At the r2SCAN+rVV10 level, ScGeTe3 in P21/m shows a ħω_p of 2.06 eV, a root-mean-square Fermi velocity of 3.07 ×10⁵ m/s, a resistivity–mean free path product (ρλ) of 37.8 ×10⁻¹⁶ Ω m², a plasma frequency along the direction where it is lowest of 1.42 eV, a ħω_p (max) of 2.67 eV and a resistivity–mean free path product along the best axis of 24.8 ×10⁻¹⁶ Ω m².
According to r2SCAN, Tb3InN in Pm-3m has a ħω_p of 3.27 eV, a root-mean-square Fermi velocity of 5.06 ×10⁵ m/s and a resistivity–mean free path product (ρλ) of 23.3 ×10⁻¹⁶ Ω m².
At the r2SCAN level, tungsten diarsenide in C2/m, monoclinic shows a ħω_p of 3.08 eV, a root-mean-square Fermi velocity of 4.28 ×10⁵ m/s, a resistivity–mean free path product (ρλ) of 23.7 ×10⁻¹⁶ Ω m², a plasma frequency along the direction where it is lowest of 2.21 eV, a ħω_p (max) of 4.12 eV and a resistivity–mean free path product along the best axis of 14.7 ×10⁻¹⁶ Ω m².
According to r2SCAN+rVV10, MnNbTe4 in P2/m, monoclinic has a ħω_p of 2.49 eV, a root-mean-square Fermi velocity of 4.20 ×10⁵ m/s, a resistivity–mean free path product (ρλ) of 35.9 ×10⁻¹⁶ Ω m², a plasma frequency along the direction where it is lowest of 2.08 eV, a ħω_p (max) of 2.71 eV and a resistivity–mean free path product along the best axis of 30.8 ×10⁻¹⁶ Ω m².
According to r2SCAN, AsCu2La2O2Se in P4mm, tetragonal has a ħω_p of 2.45 eV, a root-mean-square Fermi velocity of 4.58 ×10⁵ m/s, a resistivity–mean free path product (ρλ) of 37.9 ×10⁻¹⁶ Ω m², a plasma frequency along the direction where it is lowest of 0.37 eV, a ħω_p (max) of 2.99 eV and a resistivity–mean free path product along the best axis of 25.5 ×10⁻¹⁶ Ω m².
According to r2SCAN+rVV10, HfNiTe2 in Cmce, orthorhombic has a ħω_p of 1.70 eV, a root-mean-square Fermi velocity of 4.07 ×10⁵ m/s, a resistivity–mean free path product (ρλ) of 71.6 ×10⁻¹⁶ Ω m², a plasma frequency along the direction where it is lowest of 0.96 eV, a ħω_p (max) of 2.14 eV and a resistivity–mean free path product along the best axis of 48.2 ×10⁻¹⁶ Ω m².
At the r2SCAN level, BHf3Sn in Cmcm, orthorhombic shows a ħω_p of 4.12 eV, a root-mean-square Fermi velocity of 5.24 ×10⁵ m/s, a resistivity–mean free path product (ρλ) of 15.5 ×10⁻¹⁶ Ω m², a plasma frequency along the direction where it is lowest of 2.92 eV, a ħω_p (max) of 5.74 eV and a resistivity–mean free path product along the best axis of 8.28 ×10⁻¹⁶ Ω m².
At the r2SCAN level, Pd8Zn2As in Immm shows a ħω_p of 4.29 eV, a root-mean-square Fermi velocity of 5.74 ×10⁵ m/s, a resistivity–mean free path product (ρλ) of 16.2 ×10⁻¹⁶ Ω m², a plasma frequency along the direction where it is lowest of 4.00 eV, a ħω_p (max) of 4.79 eV and a resistivity–mean free path product along the best axis of 14.0 ×10⁻¹⁶ Ω m².